{"formula": "the gas-phase dissociation SnH2I2⁺ → SnH2I⁺ + I", "xc": "ωB97M-V//ωB97X-D3(BJ)", "remark": "not checked against measurements", "dissociation energy at 0 K [eV]": 1.01}
{"formula": "unsupported (112) nanosheet comprising 8 cationic layers of t-ZrO2 (P42/nmc)", "case": "indexed in a 3.6 × 3.6 × 5.2 Å basis, double-sided H2O adsorption, 1 per side per 37 Å² cell", "xc": "r2SCAN on r2SCAN+rVV10 geometries", "remark": "not checked against measurements; it may have no barrier to the lower form; sensitive to the arrangement of H; only metastable", "absolute difference in E_vac between the top and bottom surfaces [eV]": 0.01}
{"formula": "CH3CNHCH* on Ru(10-15)", "xc": "r2SCAN+rVV10//rev-vdW-DF2", "remark": "the same calculation in rev-vdW-DF2 missed its lab check; some starts fell apart, so it may be short-lived", "formation energy referenced to gas-phase CH4, NH3 and H2 [eV]": 2.40}
{"formula": "the gas-phase protolysis HfCl4 + CH3OH → Hf(CH3O)Cl3 + HCl", "xc": "ωB97M-V//ωB97X-D3(BJ)", "remark": "this method missed its lab check on transition metals' reaction enthalpies", "molar reaction enthalpy ΔrH at T = 298 K [kJ/mol]": -7.0, "Gibbs free energy of reaction at 100 °C and 1 bar [kJ/mol]": -5.6, "Gibbs free energy of reaction at 200 °C and 1 bar [kJ/mol]": -4.6, "Gibbs free energy of reaction at 300 °C and 1 bar [kJ/mol]": -3.6, "Gibbs free energy of reaction at 400 °C and 1 bar [kJ/mol]": -2.6}
{"formula": "a-InGaZnO (In:Ga:Zn = 1:3:2)", "case": "Ga atom (bonded to 4 O at 1.82 to 1.89 Å), defect-free quenched configuration #3", "xc": "HSE06 on r2SCAN geometries", "remark": "such values missed their lab check; a learned potential made the glass", "nuclear quadrupole coupling constant C_Q of ⁷¹Ga [MHz]": -18.3}
{"formula": "short-circuited Mo(110)/Hf0.5Zr0.5O2(001)/Mo(110) capacitor with a polar Pca2_1 film", "case": "8-cation-plane ordered alloy film, ε_biaxial = +2%, Mo (bcc) strained to match, abrupt contacts, single-domain state, P vs. cubic fluorite", "xc": "RPBE on r2SCAN+rVV10 geometries", "remark": "not checked against measurements", "out-of-plane electric field Ez inside the film (negative if antiparallel to P) [MV/cm]": -0.5}
{"formula": "BCl2 + Cl⁺ + 2e⁻ channel in the electron ionization of gas-phase BCl3", "xc": "ωB97M-V//ωB97X-D3(BJ)", "remark": "not checked against measurements", "Eth (thermochemical, 0 K) [eV]": 18.15}
{"formula": "near-interfacial oxygen vacancy in the SiO2/Si(110) system", "case": "0.6 Å deep in the a-SiO2 layer measured from interface 2, bonded to 2 Si", "xc": "HISS", "remark": "one site in one model; not converged with the cell's size; the same calculation in HSE06 missed its lab check", "effective correlation energy U (negative for negative-U behavior), charge state +1 [eV]": -2.49}
{"formula": "the gas-phase dissociation GaHFCl → GaHF + Cl", "xc": "ωB97M-V//ωB97X-D3(BJ)", "remark": "not checked against measurements", "ΔE_diss(0 K) [eV]": 4.33}
{"formula": "P21/c-phase ZrO2 with 3.12% of cation sites Y, 3.12% of cation sites Sc and 1.56% of O sites vacant to compensate charge", "case": "fully relaxed, single Zr30YScO63 SQS", "xc": "GGA-PBEsol", "one third of the trace of the static dielectric tensor at fixed strain": 20.3, "ε_min^S (static, smallest principal value)": 16.9, "intermediate principal component of the static permittivity tensor (clamped)": 21.2, "largest principal low-frequency dielectric constant, clamped (fixed strain)": 22.9}
{"formula": "InGaZnO4", "sg": "P2/m", "case": "Sn on In's site next to a vacancy of Zn, Ga and Zn ordered in rows, charge 0, spin 1/2, on the In site with 6 O at a mean 2.19 Å, about C1 symmetry, nucleus: Ga with 5 O at 1.86 to 2.17 Å, 1.89 Å from the atom with the most spin", "xc": "r2SCAN on HSE06 geometries", "remark": "this charge is never the stable one; the isotropic part lacks core polarization; in a test radical the isotropic part was over 25% off the all-electron value", "⁶⁹Ga isotropic hyperfine coupling [MHz]": -100, "⁶⁹Ga anisotropic hyperfine parameter b (A∥ = a + 2b) [MHz]": -1.20}
{"formula": "gas-phase dissociative electron attachment e⁻ + PhCOOH → C7H5O2 (SMILES [O]C(=O)c1ccccc1) + H⁻", "case": "parent molecule: benzoic acid", "xc": "B2GP-PLYP-D3(BJ)//ωB97X-D3(BJ)", "remark": "not checked against measurements", "Eth (thermochemical, 0 K) [eV]": 4.02}
{"formula": "paratellurite (tellurium dioxide)", "case": "Ta_Te", "xc": "r2SCAN with HSE06 band edges", "remark": "such peaks were too low in GaN; this method missed its lab check on levels", "free-to-bound emission peak (radiative hole capture, initial q = -1) [eV]": 1.62}
{"formula": "the gas-phase protolysis CoCp2 + N2H4 → Co(NH2NH)Cp + CpH", "xc": "ωB97X-D3(BJ)", "activation entropy ΔS‡ at 298 K and 1 bar for the doublet pathway from isolated reactants [J/(mol K)]": -160.2, "change in zero-point energy on going from the free reactants to the doublet transition state [kJ/mol]": -3.2}
{"formula": "4H-silicon carbide", "case": "Cr_C, 4H, C k site, charge state +1, 3 unpaired electrons, off-site Cr (interstitial–vacancy-like), free-carrier scattering neglected, directionally averaged", "xc": "HSE06 (partly with r2SCAN force constants) + T-matrix and Boltzmann transport", "remark": "the same calculation in r2SCAN missed its lab check on dopants that give free carriers; the defect's scattering is probably a little low; leaves out scattering by the defect's spin or reorientation; rough, as it's largely extrapolated to long waves; from a small supercell, whose images affect the defect strongly", "kL (300 K, defect conc. 1e21 cm⁻³) [W/(m·K)]": 62.7}
{"formula": "gas-phase reaction PI2 → PI + I", "xc": "ωB97M-V//PBE0-D3(BJ)", "bond dissociation energy at 298 K (as an enthalpy) [kJ/mol]": 189.1, "Gibbs free energy of reaction at 298 K and 1 bar [kJ/mol]": 156, "Gibbs free energy of reaction at 500 K and 1 bar [kJ/mol]": 133, "Gibbs free energy of reaction at 700 K and 1 bar [kJ/mol]": 109}